First-principles data

RPA@PBEsol run on B₂Mn₂Si in Cmmm (remark: doubtful: it includes the strain energy of another functional's geometry) finished: ΔHf = -0.27 eV atom⁻¹
PET-OMat-S (machine-learned potential) run on Pd₅V in Cmmm finished: ΔHf = -0.23 eV atom⁻¹
r²SCAN+rVV10 run on Al2Te5 in Cmc21 finished: atomic volume = 33.0 Å^3/atom
r2SCAN meta-GGA run on CoLa in Cmcm finished: ΔHf = 0.08 eV atom⁻¹
HSE06+D3 run on Ge₂H₆O₂S in Cmcm finished: theoretical minimum direct band gap = 4.346 eV, orientationally averaged effective hole mass (harmonic average) = 1.540 mₑ
MACE-MPA-0 (machine-learned potential) run on RhTa₅ in C2/m finished: ΔHf = -0.20 eV atom⁻¹
r²SCAN+D3(BJ)+SOC run on C6H3I3 in C2/c finished: atomic volume = 18.8 Å^3/atom
GGA-PBEsol run on GaInMgO₄ in R3m, biaxial ε∥ = +0.8%, (0001) plane finished: theoretical minimum direct band gap = 2.168 eV
GGA-PBEsol run on HgGa4As4Se in R3m, +1.2% uniaxial strain along [1-100] finished: atomic volume = 23.9 Å^3/atom
r2SCAN meta-GGA run on CoCuPdPt in P4mm, parallel (FM) spin order finished: density of states within about 0.4 eV of the Fermi energy = 0.720 states/eV per atom, spin polarisation of the electronic states near the Fermi level = -54.10 %, highest spin magnetic moment among all atomic sites = 2.195 μ_B
HSE06 hybrid DFT run on BiGaPt₂Zr₂ in I4̄2d, +2% (110) biaxial strain, out-of-plane dimension fixed finished: me* = 0.71 mₑ
DFT-LDA run on Hf₃PtS₇Se in P3m1 finished: atomic volume = 20.2 Å^3/atom
HSE06 hybrid DFT run on InGaO3 in C2/c finished: theoretical minimum direct band gap = 3.335 eV; vs measured: InGaO3 (β-Ga2O3 type, C2/m): band gap 3.3 eV (approximate)
DFT-LDA run on CoPt₇ in I4/mmm, lattice parameters set to Rh₇Co values finished: total magnetic moment per atom = 0.00 μB/atom
GGA-PBEsol run on Pd₅PtSn₈ in P2/m finished: theoretical bandgap energy = 0.00 eV
PET-OMat-S (machine-learned potential) run on AlW₇ in P4/mmm finished: ΔHf = 0.06 eV atom⁻¹